First-principles data

compound, system, functional, remark, "d_min(N–O), q = +4 [angstrom]", "N off-site displacement, q = +4 [angstrom]"
B-Ta2O5, "oxygen-site nitrogen (N_O), on the 8f site with 2 Ta neighbours at a mean 1.92 Å", DD-RSH-CAM, this charge state isn't settled, 1.28, 1.93